Simulation summary

Task: estimate the r2SCAN on r2SCAN+rVV10 geometries result for a surface Si atom (bonded to 3 N, and to Br of the adsorbate; 0.2 Å above the adsorbate-free surface's top heavy atom) beside intact adsorbed HBr on clean β-Si$_3$N$_4$(10$\bar{1}$0) surface (coverage 0.76 per nm²) (remark: at best metastable, as a reacted form is lower).
Answer: initial-state Bader charge of Si (no core hole) 2.97 e and final-state Bader charge of Si, including the core-hole charge 2.81 e

Task: estimate the r2SCAN on r2SCAN+rVV10 geometries result for a Si atom (bonded to 3 Cl and Si, and to Ge of the surface) of intact adsorbed Si2Cl6 on clean p(2×2)-reconstructed Si$_{0.5}$Ge$_{0.5}$(100) surface with asymmetric dimers (coverage 0.82 per nm²) (remark: one random arrangement of the alloy; at best metastable, as a reacted form is lower).
Answer: initial-state Bader charge of Si (no core hole) 2.06 e, final-state Bader charge of Si, including the core-hole charge 1.08 e and screening electrons gained by the adsorbate with the core hole (Bader count, which overstates charge transfer) 0.65

Task: estimate the r2SCAN on r2SCAN+rVV10 geometries result for a surface Si atom (bonded to 2 Si and 4 Ti, and to Si of the adsorbate; 0.1 Å above the adsorbate-free surface's top heavy atom; one of 2 alike) beside reacted SiH3Cl (split into SiH3 (on Si and Ti) and Cl (on Ti)) on clean (001) face of TiSi$_2$ in the C54 structure (coverage 0.64 per nm²) (remark: the thin slab distorts; the surface is metastable, as it has a lower form; other products may be lower).
Answer: initial-state Bader charge of Si (no core hole) -0.48 e and final-state Bader charge of Si, including the core-hole charge -1.27 e

Q: What does DFT (r2SCAN) give for a pair made of substitutional Ti on the Si site and substitutional F on the C site in 4H-SiC [#186] (4H polytype, charge -1, on the C site with 4 Si at 1.89 Å and the Si site with 4 C at 1.89 to 1.90 Å, atom: Si with 1 F at 1.60 Å and 3 C at 1.83 to 1.84 Å, 1.6 Å from the defect)?
A: The ground-state partial charge on silicon from Bader analysis is 2.86 e and the Si Bader charge variation ΔQ with respect to the perfect lattice is 0.12 e.